DFT results

| Compound | Case | Theory | Remark | Result |
|---|---|---|---|---|
| gas-phase reaction CpRh(C4H6) + CH₃SH → Rh(CH₂CHCHCH₂)(CH₃S) + C5H6 | - | transition-state theory with Eckart tunneling on PW6B95-D3(BJ)//ωB97X-D3(BJ) | the same calculation in ωB97M-V missed its lab check on rates; part of the path wasn't followed, so the barrier may be higher | base-10 logarithm of the limiting high-pressure rate constant k_∞ in cm³ molecule⁻¹ s⁻¹ at 100 °C -28.3; base-10 logarithm of the limiting high-pressure rate constant k_∞ in cm³ molecule⁻¹ s⁻¹ at 200 °C -25.4; base-10 logarithm of the limiting high-pressure rate constant k_∞ in cm³ molecule⁻¹ s⁻¹ at 300 °C -23.5; base-10 logarithm of the limiting high-pressure rate constant k_∞ in cm³ molecule⁻¹ s⁻¹ at 400 °C -22.1 |
| gas-phase ligand-exchange reaction BCl₂CH₂CH₃ + Zn(C₂H₅)₂ → BCl(CH₂CH₃)₂ + Zn(C₂H₅)Cl | - | transition-state theory with Eckart tunneling on ωB97M-V//ωB97X-D3(BJ) | not checked against measurements | base-10 logarithm of the limiting high-pressure rate constant k_∞ in cm³ molecule⁻¹ s⁻¹ at 100 °C -17.5; base-10 logarithm of the limiting high-pressure rate constant k_∞ in cm³ molecule⁻¹ s⁻¹ at 200 °C -17.2; base-10 logarithm of the limiting high-pressure rate constant k_∞ in cm³ molecule⁻¹ s⁻¹ at 300 °C -16.9; base-10 logarithm of the limiting high-pressure rate constant k_∞ in cm³ molecule⁻¹ s⁻¹ at 400 °C -16.7 |
| gas-phase reaction between MoOCl₃ and SiH₂Cl₂ yielding the addition product Mo(SiH₂ClO)Cl₄ | - | transition-state theory with Eckart tunneling on r²SCAN-D4//ωB97X-D3(BJ) | not checked against measurements; may be far slower at low pressure | base-10 logarithm of the limiting high-pressure rate constant k_∞ in cm³ molecule⁻¹ s⁻¹ at 100 °C -22.8; base-10 logarithm of the limiting high-pressure rate constant k_∞ in cm³ molecule⁻¹ s⁻¹ at 200 °C -21.3; base-10 logarithm of the limiting high-pressure rate constant k_∞ in cm³ molecule⁻¹ s⁻¹ at 300 °C -20.3; base-10 logarithm of the limiting high-pressure rate constant k_∞ in cm³ molecule⁻¹ s⁻¹ at 400 °C -19.6 |
| the gas-phase ligand exchange HfH2Cl2 + SiH4 → HfH3Cl + SiH3Cl | - | transition-state theory with Eckart tunneling on PW6B95-D3(BJ)//ωB97X-D3(BJ) | not checked against measurements | base-10 logarithm of the limiting high-pressure rate constant k_∞ in cm³ molecule⁻¹ s⁻¹ at 100 °C -28.0; base-10 logarithm of the limiting high-pressure rate constant k_∞ in cm³ molecule⁻¹ s⁻¹ at 200 °C -24.7; base-10 logarithm of the limiting high-pressure rate constant k_∞ in cm³ molecule⁻¹ s⁻¹ at 300 °C -22.7; base-10 logarithm of the limiting high-pressure rate constant k_∞ in cm³ molecule⁻¹ s⁻¹ at 400 °C -21.3 |
| the gas-phase addition MoO2Br2 + HBr → MoO(OH)Br3 | - | transition-state theory with Eckart tunneling on ωB97M-V//ωB97X-D3(BJ) | not checked against measurements; part of the path wasn't followed, so the barrier may be higher; may be far slower at low pressure | base-10 logarithm of the limiting high-pressure rate constant k_∞ in cm³ molecule⁻¹ s⁻¹ at 100 °C -22.3; base-10 logarithm of the limiting high-pressure rate constant k_∞ in cm³ molecule⁻¹ s⁻¹ at 200 °C -20.5; base-10 logarithm of the limiting high-pressure rate constant k_∞ in cm³ molecule⁻¹ s⁻¹ at 300 °C -19.3; base-10 logarithm of the limiting high-pressure rate constant k_∞ in cm³ molecule⁻¹ s⁻¹ at 400 °C -18.4 |
| gas-phase oxidative addition Rh(C₂H₄)₂(acac) + Si₂H₆ → Rh(C₂H₄)₂(SiH₃)₂(acac) | acac: acetylacetonate | transition-state theory with Eckart tunneling on r²SCAN-D4//ωB97X-D3(BJ) | the same calculation in ωB97M-V missed its lab check on rates; may be far slower at low pressure | base-10 logarithm of the limiting high-pressure rate constant k_∞ in cm³ molecule⁻¹ s⁻¹ at 100 °C -22.4; base-10 logarithm of the limiting high-pressure rate constant k_∞ in cm³ molecule⁻¹ s⁻¹ at 200 °C -20.8; base-10 logarithm of the limiting high-pressure rate constant k_∞ in cm³ molecule⁻¹ s⁻¹ at 300 °C -19.8; base-10 logarithm of the limiting high-pressure rate constant k_∞ in cm³ molecule⁻¹ s⁻¹ at 400 °C -19.0 |
| gas-phase ligand-exchange reaction AlH(CH₃)₂ + SiCl(CH₃)₃ → AlH(CH₃)Cl + Si(CH₃)₄ | - | transition-state theory with Eckart tunneling on PW6B95-D3(BJ)//ωB97X-D3(BJ) | not checked against measurements | base-10 logarithm of the limiting high-pressure rate constant k_∞ in cm³ molecule⁻¹ s⁻¹ at 100 °C -26.4; base-10 logarithm of the limiting high-pressure rate constant k_∞ in cm³ molecule⁻¹ s⁻¹ at 200 °C -24.1; base-10 logarithm of the limiting high-pressure rate constant k_∞ in cm³ molecule⁻¹ s⁻¹ at 300 °C -22.6; base-10 logarithm of the limiting high-pressure rate constant k_∞ in cm³ molecule⁻¹ s⁻¹ at 400 °C -21.5 |
| gas-phase ligand exchange Rh(Me-amd)(CO)2 + AlCl3 → RhCl(CO)2 + Al(Me-amd)Cl2 | Me-amd: N,N'-dimethylacetamidinate | transition-state theory with Eckart tunneling on PW6B95-D3(BJ)//ωB97X-D3(BJ) | not checked against measurements; in ωB97M-V at 300 °C it's limited by collisions, so only an upper bound; overstated, as the saddle lies below the reactants; the pair may be trapped as a complex | base-10 logarithm of the limiting high-pressure rate constant k_∞ in cm³ molecule⁻¹ s⁻¹ at 100 °C -9.6; base-10 logarithm of the limiting high-pressure rate constant k_∞ in cm³ molecule⁻¹ s⁻¹ at 200 °C -9.6; base-10 logarithm of the limiting high-pressure rate constant k_∞ in cm³ molecule⁻¹ s⁻¹ at 300 °C -9.5; base-10 logarithm of the limiting high-pressure rate constant k_∞ in cm³ molecule⁻¹ s⁻¹ at 400 °C -9.5 |
| gas-phase oxidative addition IrCp + CH3OH → IrH(CH3O)Cp | - | transition-state theory with Eckart tunneling on PBE0-D3(BJ)//ωB97X-D3(BJ) | the same calculation in ωB97M-V missed its lab check on rates; needs a change of spin, so may be far slower; another path, which needs no crossing of spins, may set the rate; overstated, as the saddle lies below the reactants; may be far slower at low pressure; strong spin-orbit coupling is left out | decadic logarithm of the infinite-pressure rate coefficient in cm³ s⁻¹ molecule⁻¹ for the singlet route at 100 °C -9.4; decadic logarithm of the infinite-pressure rate coefficient in cm³ s⁻¹ molecule⁻¹ for the singlet route at 200 °C -9.4; decadic logarithm of the infinite-pressure rate coefficient in cm³ s⁻¹ molecule⁻¹ for the singlet route at 300 °C -9.6; decadic logarithm of the infinite-pressure rate coefficient in cm³ s⁻¹ molecule⁻¹ for the singlet route at 400 °C -10.1 |
| the gas-phase protolysis W(NH2)3Br2 + NH3 → W(NH2)4Br + HBr | - | transition-state theory with Eckart tunneling on ωB97M-V//ωB97X-D3(BJ) | this method missed its lab check on rates; strong spin-orbit coupling is left out | base-10 logarithm of the limiting high-pressure rate constant k_∞ in cm³ molecule⁻¹ s⁻¹ at 100 °C -19.3; base-10 logarithm of the limiting high-pressure rate constant k_∞ in cm³ molecule⁻¹ s⁻¹ at 200 °C -17.9; base-10 logarithm of the limiting high-pressure rate constant k_∞ in cm³ molecule⁻¹ s⁻¹ at 300 °C -17.0; base-10 logarithm of the limiting high-pressure rate constant k_∞ in cm³ molecule⁻¹ s⁻¹ at 400 °C -16.4 |
| the gas-phase protolysis Ga(C2H5)(NH2)2 + NH3 → Ga(NH2)3 + C2H6 | - | transition-state theory with Eckart tunneling on ωB97M-V//ωB97X-D3(BJ) | this method missed its lab check on rates | base-10 logarithm of the limiting high-pressure rate constant k_∞ in cm³ molecule⁻¹ s⁻¹ at 100 °C -28.5; base-10 logarithm of the limiting high-pressure rate constant k_∞ in cm³ molecule⁻¹ s⁻¹ at 200 °C -25.5; base-10 logarithm of the limiting high-pressure rate constant k_∞ in cm³ molecule⁻¹ s⁻¹ at 300 °C -23.5; base-10 logarithm of the limiting high-pressure rate constant k_∞ in cm³ molecule⁻¹ s⁻¹ at 400 °C -22.0 |
| MoO₂Br₂ + CH₃CH₂OH → MoO₂(CH₃CH₂O)Br + HBr (gas-phase protonolysis) | - | transition-state theory with Eckart tunneling on PW6B95-D3(BJ)//ωB97X-D3(BJ) | the same calculation in ωB97M-V missed its lab check on rates | base-10 logarithm of the limiting high-pressure rate constant k_∞ in cm³ molecule⁻¹ s⁻¹ at 100 °C -19.6; base-10 logarithm of the limiting high-pressure rate constant k_∞ in cm³ molecule⁻¹ s⁻¹ at 200 °C -18.7; base-10 logarithm of the limiting high-pressure rate constant k_∞ in cm³ molecule⁻¹ s⁻¹ at 300 °C -18.0; base-10 logarithm of the limiting high-pressure rate constant k_∞ in cm³ molecule⁻¹ s⁻¹ at 400 °C -17.5 |